Calculated properties

Calculations on Y5In2As (#140) with r²SCAN yield a permittivity at 633 nm (ε1) of -2.6 and a permittivity at 633 nm (ε2) of 16.
Calculations on Ti2Cu2Zn (#65) with r²SCAN (remark: metallic, and in good metals electrons carry most of the heat) yield a bulk over shear modulus of 2.43, a longitudinal sound speed of 5.45 km/s, a transverse sound speed of 2.81 km/s, a mean sound speed of 3.15 km/s, a Debye temperature of 391 K and a minimum lattice thermal conductivity of 1.1 W/(m K).
Calculations on Sr2BiAuO6 (#12) with HSE yield a computed band gap of 2.95 eV.
Calculations on Zr3RuS6 (#148) with r²SCAN yield a reflectance (450 nm) of 30 %, a reflectance (550 nm) of 29 %, a reflectance (633 nm) of 30 % and a reflectance (650 nm) of 31 %.